free-standing (100)-cut membrane of rutile-structured SnO2 (P42/mnm) comprising 6 cationic layers, 2×1 cell, with 1 × (O replaced by 2 Cl) on each face per 30 Å² cell by r2SCAN+rVV10 (remark: not checked against measurements) → surface stress along the cell's 6.40 Å edge (positive if tensile) -1.02 N/m, surface stress perpendicular to the cell's 6.40 Å edge (positive if tensile) -1.01 N/m, magnitude of the shear surface stress along the cell's 6.40 Å edge 0.00 N/m